First-principles data

Calculations on a 2D sheet of B4PN3 with DFT-PBE (remark: doubtful: the cell and its end members may not have kept one structure) yield a ΔE_mix vs. isostructural 2D BN and 2D BP of 371.9 meV/atom. Calculations on a 2D sheet of B2PN with DFT-PBE (remark: doubtful: the cell and its end members may not have kept one structure) yield a ΔE_mix vs. isostructural 2D BN and 2D BP of 403.2 meV/atom.